DFT results

Cd<sub>4</sub>SSe<sub>2</sub>Te in P3m1
functional: PET-OMat-S (machine-learned potential)
lowest optical phonon at the zone centre (negative if imaginary): 26.74 cm⁻¹
mean lattice thermal conductivity at 300 K: 4.109 W/(m K)
lattice thermal conductivity across the c axis at 300 K: 4.307 W/(m K)
lattice thermal conductivity along the c axis at 300 K: 3.711 W/(m K)
mean lattice thermal conductivity at 300 K with a single isotope of each element: 4.167 W/(m K)

AlB4N5 in I-4m2, at 7.5 GPa
functional: DFT (PBEsol)
volume: 6.5 Å³ per atom

Mo3Mn3Ir3SiGe2 in Imm2
functional: DFT (r2SCAN)
remark: doubtful
density of states within about 0.4 eV of the Fermi level: 0.318 states/eV per atom
spin polarisation near the Fermi level: 63.57 %
highest zone-centre vibration of the computed cell: 294.5 cm⁻¹
largest spin moment on one atom: 3.220 μB
energy of mixing from MoMnIrSi and MoMnIrGe in the F-43m structure: 0.463 meV/atom

ScGeSb in P4/nmm
functional: r2SCAN+rVV10
density of states within about 0.2 eV of the Fermi level: 0.587 states/eV per atom

MoW<sub>3</sub>Se<sub>2</sub>Te<sub>6</sub> in P3m1, +2.4% uniaxial strain along [1-100]
functional: rVV10
energy relative to the unstrained cell: 5.295 meV/atom
uniaxial stress, positive in tension: 2.757 GPa

YMnIr2Al in I-4m2
functional: AM05
remark: not the ground state
computed band gap: 0.00 eV

InP in I4/m
functional: DFT (PBEsol)
density of states within about 0.2 eV of the Fermi level: 0.404 states/eV per atom

tin carbide in P4<sub>2</sub>/mnm
functional: DFT (PBEsol)
remark: without LO-TO splitting
top optical phonon: 682 cm⁻¹

GaZnRhIr in F-43m, +3% biaxial strain in the (110) plane, other dimensions held
functional: DFT (PBEsol)
remark: without LO-TO splitting
top optical phonon: 205 cm⁻¹

Ga<sub>2</sub>In<sub>2</sub>PAs<sub>3</sub> in P3m1, +2.4% uniaxial strain along [0001]
functional: DFT (PBEsol)
remark: without LO-TO splitting
top optical phonon: 310 cm⁻¹

CaRb<sub>2</sub>Cl<sub>2</sub>I<sub>2</sub> in I4/mmm, +2% biaxial strain in the (001) plane
functional: DFT (PBEsol)
remark: without LO-TO splitting
top optical phonon: 239 cm⁻¹

FeSr<sub>2</sub>O<sub>2</sub>F<sub>2</sub> in I4/mmm
functional: optB88-vdW
net moment: 0.46 μB per atom